DFT results

Sr4Hf3SnO12 [P-1], (001) surface, ending in Sr2O2 over 2 O and HfSn, from the bulk band edges
functional: r²SCAN
electron affinity χ: -0.49 eV

(1 0 0)-oriented barium hexathiohypodiphosphate surface [P2₁/c], S-terminated, with S and Ba beneath, from the bulk band edges
functional: HSE06
electron affinity χ: 1.95 eV

(1 1 0)-oriented GaRuSbO₆ surface [P4₂nm], terminated by 3 O, with Ga₂Ru₂Sb₂O₆ beneath, from the bulk band edges
functional: r²SCAN
electron affinity χ: 5.71 eV

SrZrSi2O7 [P21/c], (010) surface, ending in SrZr over O, from the bulk band edges
functional: r²SCAN
electron affinity χ: -0.07 eV

(0 0 1)-oriented monoclinic double perovskite strontium cobalt tungstate surface, terminated by half a plane of Sr, with O beneath, from the bulk band edges
functional: r²SCAN+U
electron affinity χ: 0.92 eV

(2 1 0)-oriented SrGa₂As₂ surface [P2/m], Ga-terminated, with 2 Ga beneath, from the bulk band edges
functional: HSE06
electron affinity χ: 2.71 eV

(1 0 0)-oriented Ca₂SiB₂O₇ surface [P-42₁m], O-terminated, with Ca beneath, from the bulk band edges
functional: r²SCAN
electron affinity χ: -0.26 eV

Na₂NbO₂(AsO₄) [C2/c], (0 0 1) face, terminated by half a plane of Na, with O beneath, from the bulk band edges
functional: r²SCAN
electron affinity χ: 3.45 eV

(0 0 1)-oriented Sr₄Sn₃O₁₀ surface [I4/mmm], O-terminated, with Sr beneath, from the bulk band edges
functional: HSE06
electron affinity χ: 1.86 eV

LiGeTaO5 [C2/c], (11-2) surface, ending in O over O and Li, from the bulk band edges
functional: r²SCAN
electron affinity χ: 3.56 eV

Li4Ca2MgSi2N6 [C2/m], (20-1) surface, ending in Li2Si over 2 N, from the bulk band edges
functional: r²SCAN
electron affinity χ: -0.47 eV

Ba2La2NiTe2O12 [R-3], (0001) surface, ending in Ba over 3 O, from the bulk band edges
functional: HSE06
electron affinity χ: 0.85 eV